Simulation summary

Within PBEsol, K2TeCl3I3 (R3m) is found to have an electron effective mass m* of 0.43 m₀.

Within PBE+D3, a sheet of In4Ga2Se5S (+1.5% biaxial strain in its plane) is found to have an electron effective mass m* of 0.18 m₀.

SnSi2O6 (C2) was studied in mBJ, where its electron effective mass m* equals 0.80 m₀.

hafnium titanate (Pmmn) was studied in optB88-vdW, where its electron effective mass m* equals 0.96 m₀.

YSc4BN6 (P3m1) (on the lattice of YGa4BN6) was studied in PBEsol, where its electron effective mass m* equals 0.53 m₀.

MgSnO2 (P21/m) (+1% uniaxial strain along [010]) was studied in revPBE+D3(BJ), where its electron effective mass m* equals 0.61 m₀.

Within r2SCAN, fluorite cadmium fluoride (-4.5% uniaxial strain along [110]) is found to have an electron effective mass m* of 0.40 m₀. In the lab, unstrained CdF2 (Fm-3m) shows an electron mass of 0.4 m_e.

K2NaAsCl6 (Fm-3m) (at 1 GPa) was studied in PBE+rVV10L, where its electron effective mass m* equals 0.52 m₀.